First-principles data

S(ads) on the Al-terminated (110) face of Al3Ti (S at its most stable site, 1.4 atoms/nm²) was studied in rev-vdW-DF2 (remark: this method missed its lab check on pure metals), where its adsorption energy (S taken from gaseous H2S minus H2, negative if exothermic) equals -2.11 eV.

Within RPBE on rescaled rev-vdW-DF2 geometries, atomic P on the Si-terminated tetragonal WSi2(112) surface (P at its most stable site, 1.2 atoms/nm²) (remark: the same calculation in rev-vdW-DF2 missed its lab check on pure metals) is found to have an adsorption energy (P taken from gaseous PH3 minus 3/2 H2, negative if exothermic) of -0.73 eV.

the atomic O adsorbate on the CoSi2 (110) facet terminated by both Co and Si (O at its most stable site, 1.2 atoms/nm²) was studied in r2SCAN+rVV10 on rescaled rev-vdW-DF2 geometries (remark: the same calculation in rev-vdW-DF2 missed its lab check on pure metals), where its adsorption energy (O taken from gaseous H2O minus H2, negative if exothermic) equals -1.30 eV.

an adsorbed O atom on the W(100) surface (O at its most stable site, 1.2 atoms/nm²) was studied in BEEF-vdW on rescaled rev-vdW-DF2 geometries (remark: the same calculation in rev-vdW-DF2 missed its lab check on pure metals), where its adsorption energy (O taken from gaseous H2O minus H2, negative if exothermic) equals -1.74 eV.

Within rev-vdW-DF2, F(ads) on the Si-terminated (021) face of ZrSi2 (b > a > c, F at 1.6 atoms nm⁻², global-minimum site) (remark: this method missed its lab check on pure metals) is found to have an adsorption energy (F taken from gaseous HF minus ½ H2, negative if exothermic) of -1.44 eV.

an adsorbed B atom on the Mo(100) surface (B at its most stable site, 1.3 atoms/nm²) was studied in BEEF-vdW on rescaled rev-vdW-DF2 geometries (remark: the same calculation in rev-vdW-DF2 missed its lab check on pure metals), where its adsorption energy (B taken from gaseous BH3 minus 3/2 H2, negative if exothermic) equals -2.11 eV.

Within rev-vdW-DF2, atomic Cl on the Ru(10-10) surface (1.4 Cl atoms/nm², most stable site) (remark: this method missed its lab check on pure metals) is found to have an adsorption energy (Cl taken from gaseous HCl minus ½ H2, negative if exothermic) of -1.73 eV.

Within r2SCAN+rVV10 on rescaled rev-vdW-DF2 geometries, atomic P on the Si-terminated hexagonal MoSi2(10-11) surface (P at its most stable site, 1.4 atoms/nm²) (remark: the same calculation in rev-vdW-DF2 missed its lab check on pure metals) is found to have an adsorption energy (P taken from gaseous PH3 minus 3/2 H2, negative if exothermic) of -1.32 eV.

The reaction As2(g) → As2* (adsorption of a growth species) on clean GaSb(110) (1.58 nm² cell) was studied in HSE06-D3(BJ)//r2SCAN+rVV10 (remark: not checked against measurements; includes a rearrangement of the surface), where its adsorption energy (negative if bound) equals -1.97 eV.

one Ne atom on free-standing monolayer 1H-WS2 with a vacancy of one W and three of its S neighbours (cut from the upper face) was studied in HSE06-D3(BJ) on r2SCAN+rVV10 geometries (remark: r2SCAN+rVV10 missed its lab check on the few such cases measured; the defect has reconstructed, with an atom moved to another site), where its adsorption energy (in its physisorption well on the upper side, negative if bound) equals -0.054 eV and its adsorption energy (in its physisorption well on the way out below, negative if bound) equals -0.057 eV.

Within RPBE on rescaled rev-vdW-DF2 geometries, atomic Cl on the TiN(100) surface (Cl at its most stable site, 1.4 atoms/nm²) (remark: the same calculation in rev-vdW-DF2 missed its lab check on pure metals) is found to have an adsorption energy (Cl taken from gaseous HCl minus ½ H2, negative if exothermic) of -1.26 eV.

Within RPBE-D3(0) on r2SCAN+rVV10 geometries, one Kr atom on free-standing monolayer 1H-MoS2 with a hole of one ring (three Mo and three S columns) (remark: r2SCAN+rVV10 missed its lab check on the few such cases measured; the empty sheet may be in a higher spin state) is found to have an adsorption energy (in its physisorption well, negative if bound) of -0.360 eV.

The reaction InCH3(g) → InCH3* (adsorption of a growth species) on clean InP (111)A substrate with the (2×2) surface structure (A = 1.80 nm² per surface cell) was studied in HSE06-D3(BJ)//r2SCAN+rVV10 (remark: not checked against measurements), where its adsorption energy (negative if bound) equals -1.98 eV.

one HCl molecule on free-standing graphene with a 16-atom hole (four rings, fused as in pyrene) whose 10 rim atoms are replaced by O was studied in HSE06-D3(BJ) on r2SCAN+rVV10 geometries (remark: r2SCAN+rVV10 missed its lab check on the few such cases measured), where its adsorption energy (in its physisorption well, negative if bound) equals -0.177 eV.

O(ads) on the Si-terminated (011) face of PtSi (axis order b < a < c, 1.3 nm⁻² of O, ground-state site) was studied in RPBE on rescaled rev-vdW-DF2 geometries (remark: the same calculation in rev-vdW-DF2 missed its lab check on pure metals; metastable, as a structure with a displaced host atom lies lower), where its adsorption energy (O taken from gaseous H2O minus H2, negative if exothermic) equals -0.21 eV.

Within RPBE on rescaled rev-vdW-DF2 geometries, the atomic N adsorbate on the RhAl (110) facet terminated by both Al and Rh (N at its most stable site, 1.3 atoms/nm²) (remark: the same calculation in rev-vdW-DF2 missed its lab check on pure metals) is found to have an adsorption energy (N taken from gaseous NH3 minus 3/2 H2, negative if exothermic) of 1.46 eV.